Computed values

Calculations on intermetallic Pd8Sn2Bi (space group C2/m, monoclinic) with r2SCAN+SOC (remark: doubtful: it includes the strain energy of another functional's geometry) yield an energy of formation of -0.37 eV per atom.
With HSE, we obtain for tin cadmium selenide (SnCd3Se4) (space group P2/c, monoclinic) (remark: doubtful: it includes the strain energy of another functional's geometry) an energy of formation of -0.56 eV per atom.
Calculations on intermetallic RhNiAgIr3 (space group Amm2, orthorhombic) with r²SCAN yield an energy of formation of 0.38 eV per atom.
Calculations on intermetallic PdAuIn (space group Imma, orthorhombic) with PET-OMat-S (machine-learned potential) yield an energy of formation of -0.32 eV per atom.